Simulation summary

When an O atom (bonded to 1 Ga and 2 Zn at 1.77 to 1.96 Å) in amorphous GaZnO_x (Ga/Zn = 1/2) (defect-free, quenched sample 5) is calculated with LAK on r2SCAN geometries (remark: such values missed their lab check; a learned potential made the glass; the sign means little, as η is near 1), the ¹⁷O QCC (C_Q) is -4.67 MHz.
When an O atom (bonded to 4 In and 1 Zn; to 3 In and 1 Zn without the defect; 3.08 Å from the defect) at an O vacancy (charge 0; the missing O was bonded to 4 In; nearest metals In at 2.0 Å, In at 2.1 Å, In at 2.2 Å, In at 2.6 Å and Ga at 3.5 Å) in a-In–Ga–Zn–O with cation ratio In:Ga:Zn = 3:1:2 is calculated with HSE06 on r2SCAN geometries (remark: such values missed their lab check; a learned potential made the glass; includes a lasting rearrangement of the glass), the ¹⁷O QCC (C_Q) is 3.14 MHz.
We ran HSE06 on r2SCAN geometries on an O atom (bonded to 2 In and 1 Ga; 2.90 Å from the defect) at interstitial H (charge -1; as H on metal; nearest metals In at 1.8 Å, In at 2.1 Å, Ga at 2.7 Å, In at 3.2 Å and Ga at 3.4 Å) in amorphous InGaO_x (In/Ga = 1/1) (remark: such values missed their lab check; a learned potential made the glass; usually not the lowest form at this charge; includes a lasting rearrangement of the glass) and found that its ¹⁷O QCC (C_Q) is 5.07 MHz.
When an O atom (bonded to 3 Ga at 1.85 to 1.93 Å) (the higher in coupling of 2 such) in amorphous InGaO_x (In/Ga = 1/5) (defect-free, quenched sample 3) is calculated with r2SCAN with semicore states (remark: such values missed their lab check; a learned potential made the glass), the ¹⁷O QCC (C_Q) is 6.74 MHz.
When an O atom (bonded to 3 In and 1 Ga at 1.99 to 2.30 Å) in amorphous In-Ga-Zn oxide (In:Ga:Zn = 2:3:1) (defect-free, quenched sample 5) is calculated with r2SCAN with semicore states (remark: such values missed their lab check; a learned potential made the glass; the sign means little, as η is near 1), the ¹⁷O QCC (C_Q) is -2.05 MHz.
When an O atom (bonded to 1 In and 2 Ga; 3.03 Å from the defect) at interstitial H (charge -1; as H on metal; nearest metals Ga at 1.7 Å, In at 1.9 Å, Ga at 3.1 Å, Ga at 3.2 Å and In at 3.2 Å) in amorphous InGaO_x (In/Ga = 1/2) is calculated with HSE06 on r2SCAN geometries (remark: such values missed their lab check; a learned potential made the glass; usually not the lowest form at this charge; includes a lasting rearrangement of the glass), the ¹⁷O QCC (C_Q) is 4.66 MHz.
We ran LAK on r2SCAN geometries on an O atom (bonded to 4 In; 3.68 Å from the defect) at interstitial H (charge -1; as H on metal; nearest metals In at 1.9 Å, In at 2.2 Å, Ga at 2.9 Å, Zn at 2.9 Å and In at 3.1 Å) in amorphous In-Ga-Zn oxide (In:Ga:Zn = 10:1:1) (remark: such values missed their lab check; a learned potential made the glass; usually not the lowest form at this charge) and found that its ¹⁷O QCC (C_Q) is 0.91 MHz.
When an O atom (bonded to 3 In and 1 Zn at 1.92 to 2.26 Å) in a-In–Ga–Zn–O with cation ratio In:Ga:Zn = 5:1:6 (defect-free, quenched sample 5) is calculated with r2SCAN with semicore states (remark: such values missed their lab check; a learned potential made the glass), the ¹⁷O QCC (C_Q) is 2.47 MHz.
When an O atom (bonded to 1 In, 1 Ga and 2 Zn at 1.90 to 2.20 Å) in a-In–Ga–Zn–O with cation ratio In:Ga:Zn = 3:1:1 (defect-free, quenched sample 5) is calculated with r2SCAN with semicore states (remark: such values missed their lab check; a learned potential made the glass), the ¹⁷O QCC (C_Q) is -1.46 MHz.
We ran r²SCAN on an O atom (bonded to 4 In; 2.62 Å from the defect) at interstitial H (charge -1; as a hydroxyl; nearest metals In at 2.5 Å, In at 2.7 Å, In at 2.7 Å, In at 2.7 Å and In at 2.8 Å) in amorphous In-Ga oxide (In:Ga = 2:1) (remark: such values missed their lab check; a learned potential made the glass; metals trap two of the electrons, and in HSE06 such forms are almost never as stable as charge +1; includes a lasting rearrangement of the glass) and found that its ¹⁷O QCC (C_Q) is 1.75 MHz and its quadrupolar asymmetry parameter ηQ is 0.73.
When an O atom (bonded to 1 Ga and 2 Zn; 2.81 Å from the defect) at an O vacancy holding two H (charge +2; as one H on metal and a hydroxyl; the missing O was bonded to 1 Ga and 2 Zn; nearest metals Ga at 1.7 Å, Zn at 2.1 Å, Zn at 2.1 Å, Zn at 2.9 Å and Zn at 3.8 Å) in amorphous GaZnO_x (Ga/Zn = 1/1) is calculated with HSE06 on r2SCAN geometries (remark: such values missed their lab check; a learned potential made the glass; the sign means little, as η is near 1), the ¹⁷O QCC (C_Q) is 4.83 MHz.
When an O atom (bonded to 3 In and 1 Zn; 3.03 Å from the defect) at an O vacancy (charge +2; the missing O was bonded to 4 In; nearest metals In at 2.3 Å, In at 2.4 Å, In at 2.5 Å, In at 2.8 Å and Zn at 3.4 Å) in amorphous InZnO_x (In/Zn = 2/1) is calculated with LAK on r2SCAN geometries (remark: such values missed their lab check; a learned potential made the glass), the ¹⁷O QCC (C_Q) is -1.79 MHz.
When an O atom (bonded to 4 Zn; 2.74 Å from the defect) at interstitial H (charge -1; as H on metal; nearest metals Zn at 1.6 Å, Zn at 1.8 Å, Ga at 2.5 Å, Zn at 3.1 Å and Zn at 3.3 Å) in a-In–Ga–Zn–O with cation ratio In:Ga:Zn = 1:3:6 is calculated with LAK on r2SCAN geometries (remark: such values missed their lab check; a learned potential made the glass; usually not the lowest form at this charge; the sign means little, as η is near 1), the ¹⁷O QCC (C_Q) is -1.31 MHz.
We ran r²SCAN on an O atom (neighbours Ga at 1.77 Å (which has 4 O), Ga at 1.78 Å (4 O); 2.84 Å from the defect) at an O vacancy (charge +2; the missing O was bonded to 3 Ga; nearest metals Ga at 2.2 Å, Ga at 2.4 Å, Ga at 2.5 Å, Ga at 2.5 Å and Ga at 2.8 Å) in amorphous Ga-Zn oxide (Ga:Zn = 5:1) (remark: such values missed their lab check; a learned potential made the glass; includes a lasting rearrangement of the glass; the sign means little, as η is near 1) and found that its ¹⁷O QCC (C_Q) is 4.64 MHz and its quadrupolar asymmetry parameter ηQ is 0.97.
We ran HSE06 on r2SCAN geometries on an O atom (bonded to 3 Ga; 3.36 Å from the defect) at interstitial H (charge -1; as H on metal; nearest metals Ga at 1.6 Å, Ga at 2.5 Å, Ga at 2.9 Å, Ga at 3.0 Å and Ga at 3.2 Å) in amorphous GaZnO_x (Ga/Zn = 2/1) (remark: such values missed their lab check; a learned potential made the glass; usually not the lowest form at this charge) and found that its ¹⁷O QCC (C_Q) is 6.26 MHz.
We ran HSE06 on r2SCAN geometries on an O atom (bonded to 1 In and 2 Ga; to 2 In and 2 Ga without the defect; 2.54 Å from the defect) at an O vacancy (charge +2; the missing O was bonded to 1 In, 1 Ga and 2 Zn; nearest metals In at 2.2 Å, Zn at 2.3 Å, Ga at 2.5 Å, Zn at 2.6 Å and In at 3.6 Å) in amorphous In-Ga-Zn oxide (In:Ga:Zn = 3:2:1) (remark: such values missed their lab check; a learned potential made the glass; includes a lasting rearrangement of the glass) and found that its ¹⁷O QCC (C_Q) is 6.34 MHz.